Calculated properties

At the transition-state theory with Eckart tunneling on ωB97M-V//ωB97X-D3(BJ) level, the insertion reaction SiH2I2 + SiF2 → SiH2ISiF2I in the gas phase (remark: this method missed its lab check on rates; may be far slower at low pressure) shows a log10 of the per-collision reaction probability at 100 °C in the high-pressure limit of -14.2, a log10 of the per-collision reaction probability at 200 °C in the high-pressure limit of -12.3, a log10 of the per-collision reaction probability at 300 °C in the high-pressure limit of -11.1 and a log10 of the per-collision reaction probability at 400 °C in the high-pressure limit of -10.2. According to transition-state theory with Eckart tunneling on ωB97M-V//ωB97X-D3(BJ), the gas-phase addition MoOCl4 + SiH3N(CH3)2 → Mo(N(CH3)2)(SiH3O)Cl4 (remark: not checked against measurements; may be far slower at low pressure) has a log10 of the per-collision reaction probability at 100 °C in the high-pressure limit of -17.8, a log10 of the per-collision reaction probability at 200 °C in the high-pressure limit of -15.5, a log10 of the per-collision reaction probability at 300 °C in the high-pressure limit of -14.0 and a log10 of the per-collision reaction probability at 400 °C in the high-pressure limit of -12.9. At the transition-state theory with Eckart tunneling on ωB97M-V//ωB97X-D3(BJ) level, the gas-phase oxidative addition Rh(C<sub>2</sub>H<sub>4</sub>)(acac) + H<sub>2</sub>S → RhH(C<sub>2</sub>H<sub>4</sub>)(acac)(SH) (acac: acetylacetonate) (remark: this method missed its lab check on rates; in ωB97M-V at 300 °C it's limited by collisions, so only an upper bound; overstated, as the saddle lies below the reactants; may be far slower at low pressure) shows a log10 of the per-collision reaction probability at 100 °C in the high-pressure limit of 0.0, a log10 of the per-collision reaction probability at 200 °C in the high-pressure limit of 0.0, a log10 of the per-collision reaction probability at 300 °C in the high-pressure limit of 0.0 and a log10 of the per-collision reaction probability at 400 °C in the high-pressure limit of 0.0. According to transition-state theory with Eckart tunneling on ωB97M-V//ωB97X-D3(BJ), the gas-phase reaction Ru(C2H5)Cp(CO)2 + Si(OH)(NH2)3 → Ru(OSi(NH2)3)Cp(CO)2 + C2H6 (second reactant: a molecular model of a silanol on nitride; surface modeled: silicon nitride) (remark: not checked against measurements; another of the model's groups binds in the highest saddle, which may lie too low) has a log10 of the per-collision reaction probability at 100 °C in the high-pressure limit of -28.8, a log10 of the per-collision reaction probability at 200 °C in the high-pressure limit of -24.6, a log10 of the per-collision reaction probability at 300 °C in the high-pressure limit of -21.7 and a log10 of the per-collision reaction probability at 400 °C in the high-pressure limit of -19.7.